Computed values

Sb2I2F11 (space group C2) | r2SCAN+rVV10 | plasma frequency along b: 0.08 eV | plasma frequency along c: 3.28 eV | highest plasma frequency of any direction: 3.28 eV
V5Se4 (space group C2/m, monoclinic) | r2SCAN meta-GGA | plasma frequency along b: 0.20 eV | plasma frequency along c: 0.27 eV
RbHf2Se6 (space group Immm, orthorhombic) | r2SCAN+rVV10 | plasma frequency along b: 7.64 eV | plasma frequency along c: 0.06 eV | highest plasma frequency of any direction: 7.64 eV